wurtzite ZnO, Na_i, charge +1, defect conc. 1E20 cm-3, w/o free-carrier scattering by HSE06 (partly with r2SCAN force constants) + T-matrix and Boltzmann transport (remark: the same calculation in r2SCAN missed its lab check on dopants that give free carriers; the defect's scattering is probably a little low) → mean phonon-defect scattering rate τ⁻¹ at a frequency of 1.5 THz 2.0 ns⁻¹, mean phonon-defect scattering rate τ⁻¹ at a frequency of 2 THz 7.3 ns⁻¹, mean phonon-defect scattering rate τ⁻¹ at a frequency of 3 THz 59 ns⁻¹, mean phonon-defect scattering rate τ⁻¹ at a frequency of 4 THz 82 ns⁻¹
alpha-GaN, V_N–Be_Ga pair, charge 0, atom: N with 1 Be at 1.70 Å and 3 Ga at 1.95 to 1.97 Å, 1.7 Å from the defect by r²SCAN (remark: the vacancy's electrons may be shared out unevenly) → ground-state Bader charge of N -1.80 e, Bader charge difference Δq of N (defective minus pristine crystal) -0.19 e
Al(CH3)2Cl adsorbed on Al-terminated θ-CuAl2(001) precovered with 6.8 I per nm², 1.46 nm² cell by rev-vdW-DF2 → Al–C bond length in the adsorbate 1.96 Å, Al–Cl bond length in the adsorbate 2.17 Å
fully strained Si0.5Ge0.5 epilayer on (001)-oriented silicon, Si atom (bonded to 2 Si at 2.37 Å and 1 Ge at 2.56 Å; 2.0 Å from the defect's centre; 0.8 Å into the Si from the interface) at a Si vacancy (charge 0; 0.7 Å into the Si0.5Ge0.5 from the interface) in a stack by HSE06 ΔSCF (remark: atoms' shifts narrowly missed their lab check; one small model of the interface; the frozen core made Si's shifts 12% too large in test molecules) → E_B(Si 2p, with defect) − E_B(Si 2p, same atom without defect) 0.18 eV
clean monoclinic HfO2(001), ordered monolayer of the carboxylic acid C12H25NO2 (R-COOH → RCOO* + H*, R = 11-aminoundecyl, H* on a surface anion), surface density 3.79 molecules per nm², 1 in each cell by rev-vdW-DF2 (remark: this kind of calculation missed its lab check; such changes were mostly too negative; the surface may rebuild to a lower form; includes a rearrangement of the surface) → work function change upon coating (vacuum level shift, no band bending) -2.79 eV
CH3CH2NH2 adsorbed on CoSi2(110) exposing both Co and Si atoms by rev-vdW-DF2 → shortest N–Co bond length between adsorbate and surface 2.09 Å, intra-adsorbate C–C bond length 1.52 Å, C–N bond length in the adsorbate 1.49 Å
isolated Ge adatom on Pt(111) by RPBE (remark: the same calculation in r2SCAN+rVV10 missed its lab check on barriers) → activation energy for adatom hopping along the easiest direction 0.231 eV
HCO adsorbed on Mo(110) already carrying 4.5 N(CH3)2 adsorbates per square nanometre, 1.12 nm² surface supercell by rev-vdW-DF2 → net QTAIM charge on the adsorbate -1.18 e, work function shift upon adsorption 0.04 eV, maximum harmonic vibrational wavenumber of the adsorbate 2864 1/cm
non-crystalline HfAl2O5, one N2 molecule, at the minimum-energy site of one simulation cell, centre 2.12 Å from the closest atom of the guest-free glass, closest contact N···O = 2.40 Å by rev-vdW-DF2 on r2SCAN+rVV10 geometries (remark: not checked against measurements; a learned potential made the glass; for the intact gas, which may also react with the glass) → ΔE_sol (free gas → dissolved state, negative if exothermic) 0.93 eV
α-Al2O3 (R-3c, No. 167), V_O–Ge_Al pair, spin state with total moment 0 μB for defect charge +3 and 1 μB for defect charge +2, metastable form of the defect at charge +2 by HISS (remark: one charge is never the lowest (negative U); the pair isn't bound at some charges; this method missed its lab check) → charge-state transition level (3+/2+) referenced to the VBM 3.56 eV, charge-state transition level (3+/2+) under the CBM 5.89 eV
reconstructed OH-terminated amorphous SiO2 surface with 0.7 HCl/nm² added, recoil ejection of H from the surface, kick along the outward normal to the H atom and not to its ligands, which has 1 H-Cl bond to the surface or its ligands and lies 0.71 Å below the highest atom, 1.45 nm² cell at 0 K by r²SCAN (remark: a learned potential made the glass; on a coarse k-mesh that may miss the band edges) → computed pre-kick E_gap of the slab 6.50 eV
the reaction Al(dmap)(CH3)2* → Al(CH3)2* + dmap* on Ni(111), dmap: 1-dimethylamino-2-propoxide by harmonic transition-state theory on r2SCAN+rVV10//rev-vdW-DF2 (remark: the same calculation in rev-vdW-DF2 missed its lab check on barriers; only an estimate, as no saddle converged; further bonds break past the saddle) → log10 k_b (s⁻¹ per site, unit coverages) at 300 °C 1.2, log10 of the reaction probability per incident gas molecule at 300 °C -1.6
amorphous In-Ga-Zn oxide (In:Ga:Zn = 2:1:2), O atom (bonded to 1 In, 1 Ga and 1 Zn; to 2 Ga and 1 Zn without the defect; 2.23 Å from the defect) at interstitial H (charge -1; as H on metal; nearest metals Ga at 1.6 Å, Ga at 1.9 Å, Zn at 3.1 Å, In at 3.1 Å and Ga at 3.4 Å) by LAK on r2SCAN geometries (remark: such values missed their lab check; a learned potential made the glass; usually not the lowest form at this charge; includes a lasting rearrangement of the glass) → C_Q(¹⁷O) 5.02 MHz
β-Ga2O3 (C2/m), Al on Ga's site next to Li on Ga's site, charge -1, spin 1/2, on the Ga site with 4 O at a mean 1.84 Å and the Ga site with 6 O at a mean 2.00 Å, about C1 symmetry, nucleus: O with 2 Ga at 1.78 to 1.84 Å and 1 Li at 1.83 Å, 2.94 Å from the atom with the most spin by HSE → l = 1 component of the spin population in the atom's PAW sphere 0.016 electrons
hydroxylated (0001) surface of hexagonal La2O3 with 10.0 OH groups per nm², reaction O-H* + O-AlMe2* → (O)2AlMe* + CH4 (later ligand exchange; following O-H* + AlMe3 → O-AlMe2* + CH4; the grafted Al is bonded to one O and one OH of the surface), surface cell area 1.20 nm² by transition-state theory on HSE06-D3(BJ)//r2SCAN+rVV10 (remark: r2SCAN+rVV10 missed its lab check on barriers; may be largely strain; other bonds change too) → common logarithm of the reaction rate constant over the barrier (s⁻¹) at T = 100 °C -3.4, common logarithm of the reaction rate constant over the barrier (s⁻¹) at T = 200 °C -0.1, common logarithm of the reaction rate constant over the barrier (s⁻¹) at T = 300 °C 2.0, common logarithm of the reaction rate constant over the barrier (s⁻¹) at T = 400 °C 3.5
a-InGaZnO (In:Ga:Zn = 1:2:1), O atom (neighbours Zn at 1.87 Å (which has 4 O), Ga at 1.90 Å (3 O), In at 2.04 Å (5 O); 3.27 Å from the defect) at an O vacancy (charge 0; the missing O was bonded to 2 Ga and 1 Zn; nearest metals Zn at 1.6 Å, Ga at 1.7 Å, Ga at 2.3 Å, Ga at 2.8 Å and Zn at 3.7 Å), spectrum broadened by 1 eV, photon energies calibrated using the experimental ZnO peak by LAK with a full core hole on r2SCAN geometries (remark: such values missed their lab check; a learned potential made the glass) → onset energy of the oxygen K-edge NEXAFS spectrum at the 0.25 Mb level 531.89 eV, O K-edge XAS centroid (528–548 eV) 538.62 eV, O K-edge XANES peak energy (peak 1 of 3) 533.8 eV, O K-edge NEXAFS peak energy (2nd peak out of 3) 537.5 eV, O K-edge XAS peak energy E_peak (3rd of 3) 544.8 eV
wurtzite AlN, Na_Al, spin state with total moment 2 μB for defect charge 0 and 1 μB for defect charge -1, metastable form of the defect at charge -1 by HISS (remark: from an extrapolated curve; such barriers missed their lab check, and real ones can be far lower) → classical activation energy for hole capture at charge -1, from the CC diagram 0.33 eV
Si0.75Ge0.25(001) channel strained to Si with HfO2/SiO2 as gate dielectric, O atom (bonded to 2 Si at 1.61 to 1.65 Å with an angle of 138°; 4.7 Å from the defect's centre; 1.0 Å into the amorphous SiO2 from the Si0.75Ge0.25/SiO2 interface at the channel's upper face) at an O vacancy with added 2 F (charge 0; 0.2 Å into the Si0.75Ge0.25 from the Si0.75Ge0.25/SiO2 interface at the channel's upper face) in a stack by PBEsol ΔSCF on HSE06 geometries (remark: atoms' shifts narrowly missed their lab check; one small model of the interface; the alloy is an ordered stand-in) → O 1s binding energy shift with respect to the average peak position within the amorphous SiO2 on top of the channel without the defect -0.83 eV, ΔE_IS(O 1s) relative to the mean line in defect-free amorphous SiO2 on the channel's upper face -0.36 eV, final-state ΔE_B of O 1s relative to the mean line in amorphous SiO2 on the channel's upper surface without the defect -0.47 eV
zinc-blende GaAs (F-43m), interstitial Mo, net spin 2 μB at charge +2 and 1 μB at charge +1 by HISS (remark: from an extrapolated curve; such barriers missed their lab check, and real ones can be far lower) → ΔE_b for electron capture, q = +2 (classical, from potential energy curves along the configuration coordinate) 1.39 eV, classical activation energy for hole capture at charge +1, from the CC diagram 0.23 eV
AuAl2 intermetallic (Fm-3m, No. 225), free-standing (110) slab, 1.06 nm thick,, 5 atomic layers thick, [1-10] transport at 300 K, states projected onto atom-centered spheres by r²SCAN → relative contribution of atomic layer 1 from the top (aluminum and gold) to the ballistic conductance 22.6 %, relative contribution of atomic layer 2 from the top (aluminum and gold) to the ballistic conductance 17.8 %, relative contribution of atomic layer 3 from the top (aluminum and gold) to the ballistic conductance 19.2 %
Ga-Zn-O in the amorphous phase (Ga:Zn at. ratio 2:1), O atom (bonded to 2 Ga and 1 Zn at 1.83 to 2.12 Å), quenched sample no. 6, free of defects by HSE06 on r2SCAN geometries (remark: such values missed their lab check; a learned potential made the glass) → C_Q(¹⁷O) 4.20 MHz
gaseous RhCl2, name: rhodium dichloride by binary-encounter-Bethe (BEB) theory on G0W0 levels//ωB97X-D3(BJ) (remark: not checked against measurements) → total electron ionization (EI) cross-section maximum 12.5 Å², electron kinetic energy at the ionisation cross-section peak (E_peak) 72 eV
zircon-type HfSiO4, H_i–Al_Si pair, spin-1/2 center with charge -1 and roughly C1 symmetry by PBEsol on HSE06 geometries (remark: this charge is never the stable one) → summed spin population Σρ(Al) 0.01 electrons, summed spin population Σρ(H) 0.55 electrons, summed spin population Σρ(Hf) 0.03 electrons, summed spin population Σρ(O) 0.41 electrons, summed spin population Σρ(Si) 0.01 electrons
In-Ga-O in the amorphous phase (In:Ga at. ratio 1:5), O atom (neighbours Ga at 1.87 Å (which has 4 O), Ga at 1.93 Å (4 O), Ga at 1.95 Å (5 O); 2.26 Å from the defect) at an O vacancy (charge 0; the missing O was bonded to 1 In and 2 Ga; nearest metals Ga at 1.6 Å, Ga at 2.1 Å, In at 2.2 Å, Ga at 3.0 Å and Ga at 3.3 Å), spectrum broadened by 1 eV, photon energies calibrated using the experimental ZnO peak by r2SCAN with a full core hole (remark: not checked against measurements; a learned potential made the glass) → peak absorption cross section at the oxygen K edge (1st peak out of 2) 1.17 Mb, σ_abs at O K-edge peak 2 of 2 0.76 Mb
wurtzite AlN with Mg on 4.17% of the cation sites and Ge on 4.17% of the cation sites, stress-free, one quasi-random Al44Mg2Ge2N48 cell, lowest unconstrained path found for polarization reversal in 48 formula units by HSE06 on r2SCAN+rVV10 geometries (remark: not checked against measurements) → polarization switching barrier 87.9 meV per formula unit
interstitial P at the Σ3 (111)[1-10] symmetric tilt grain boundary in bcc W, one P atom per 0.17 nm² of boundary, pulled along its normal at 0 K with the lateral lattice held, 30-site bicrystal 4.5 Å across at its narrowest with boundaries 14 Å apart by r²SCAN (remark: less sure, as a step didn't converge; a rearranged structure's, as it gave way in part first, so it may depend much on the loading steps) → mean lateral stress at maximum σ_n, tensile stresses positive 17.3 GPa
wurtzite-structure GaN containing 4.17 at.% lithium and 8.33 at.% silicon relative to total cations, no applied stress, one quasirandom Ga42Si4Li2N48 supercell, single-domain homogeneous reversal by way of the h-BN-type structure by GGA-PBEsol (remark: not checked against measurements) → polarization switching barrier 440.0 meV per formula unit, relative energy of the reversed state (initial state = 0, dopants not redistributed) -2.1 meV per formula unit, half of the polarisation reversal 2P_s along the c-axis 135.1 μC/cm2
the aqueous cleavage of the W-O bond of WO2(OH)-OWO2OH (a cluster model of WO3) by acid hydrolysis with H3O⁺, 1 further explicit water, etchant at 1 mol/L, hydrolysis by ωB97M-V/SMD//B3LYP-D4 (remark: this method missed its lab check; rough, as its top isn't a saddle; the metal has fewer neighbors than in many solids, so may react far more easily than its film; the metal may hold too few waters; with so few waters the barrier may be far off; ωB97M-V's barriers on metals are below measured ones; forms with a further bridge, which can be much lower, were left out) → effective activation Gibbs energy at 25 °C (maximum rise above the lowest preceding minimum, reactants included) 43.3 kJ/mol, base-10 logarithm of the per-bond Eyring rate in s⁻¹ at 25 °C and an etchant concentration of 1 mol L⁻¹ 5.2
α-AlF3(01-12) decorated with a single added AlF3 unit, ligand transfer F* + SnCl4 → Cl* + SnFCl3, which hands Cl to the added Al atom (originally bonded to 5 F), surface unit cell of 1.92 nm² by HSE06-D3(BJ)//r2SCAN+rVV10 (remark: not checked against measurements) → adsorption energy of the reactant in the initial state, negative when bound -1.35 eV, energy of the separated products relative to the separated reactants 0.65 eV, E(adsorbed products) − E(separated reactants) -1.25 eV, product desorption energy 1.90 eV
gaseous Ni(acac)2, name: bis(acetylacetonato)nickel by binary-encounter-Bethe (BEB) theory on G0W0 levels//ωB97X-D3(BJ) (remark: not checked against measurements; a ground state's spin is unsure; spin-contaminated) → total electron-impact ionization cross section at 70 eV 35.1 Å², total electron-impact ionization cross section at 100 eV 35.2 Å², total electron-impact ionization cross section at 200 eV 29.5 Å², total electron-impact ionization cross section at 500 eV 18.2 Å², total electron-impact ionization cross section at 1000 eV 11.3 Å²
monoclinic HfO2 (P21/c) alloyed with Mg and Mo at 6.25% and 6.25% of the metal sites, respectively, zero external stress, random alloy modelled by one Hf28Mg2Mo2O64 SQS by HSE → mean static relative permittivity at constant strain 19.1, minimum principal static dielectric constant (clamped, constant strain) 15.3, middle principal static relative permittivity at fixed strain 20.3, largest principal low-frequency dielectric constant, clamped (fixed strain) 21.8
bare tetragonal SrTiO3(001), TiO2-ended, ordered monolayer of the alcohol C10H5F17O (R-OH → RO* + H*, R = 1H,1H,2H,2H-perfluorodecyl, H* on a surface anion), surface density 3.3 molecules per nm², 1 in each cell by rev-vdW-DF2 (remark: this kind of calculation missed its lab check; such tilts were far too large) → cant angle of the chains from the surface normal 41 °